Calculated properties

Crystal & Case & Functional & Remark & Result \\
\hline
P-for-Ir substitution in amorphous Ir45Ta55 & site-averaged & DFT-r2SCAN & a learned potential made the glass & electrons lost by P according to Bader charge analysis -0.90 e; V_Bader(P) 16.1 Å^3; magnetic moment per P atom 0 Bohr magnetons; dNN of P 2.47 Å \\
zinc blende gallium phosphide & H–Cd defect pair (H_i–Cd_Ga), charge 0, atom: P with 1 H at 1.40 Å and 3 Ga at 2.36 Å, 1.4 Å from the defect & DFT-r2SCAN & - & ground-state Bader charge of P -0.06 e; shift in the QTAIM atomic charge of P from its value in the defect-free crystal 0.74 e \\
α-cristobalite SiO2(101) with 4.9 single silanols per nm² & P atom (in C4H12N2P; bonded to 2 N, and to O of the surface) of the adsorbed product of the step O-H* + P(NMe2)3 → O-P(NMe2)2* + HNMe2, coverage 0.61 per nm² & r2SCAN on r2SCAN+rVV10 geometries & the product may have lower forms & Bader charge on P in the ground state 2.19 e; final-state Bader charge of P, including the core-hole charge 1.84 e; gain in QTAIM electron population of the adsorbate due to the core hole (exaggerates the charge transfer) 0.36 \\
zinc blende indium phosphide & vacancy–N defect pair (V_P–N_P), in the q = +1 charge state & DFT-r2SCAN & - & QTAIM charge of a single P atom 3.5 Å away from the defect centre -0.82 e; QTAIM charge of a single In atom 4.1 Å away from the defect centre 0.56 e; QTAIM charge of a single In atom 4.2 Å away from the defect centre 0.94 e; QTAIM charge of a single P atom 5.3 Å away from the defect centre -0.80 e; 4-atom average of the P net atomic charge (Bader) at 5.4 Å from the defect center -0.83 e; QTAIM charge of a single P atom 5.5 Å away from the defect centre -0.81 e \\